First-principles data

Task: estimate the HSE06+D3(BJ) result for Cs4SnPb3I12 [I4/m, #87] (remark: doubtful: it includes the strain energy of another functional's geometry).
Answer: ΔH_mix relative to CsSnI3 (P4/mbm) and CsPbI3 (P4/mbm) -0.241 meV/atom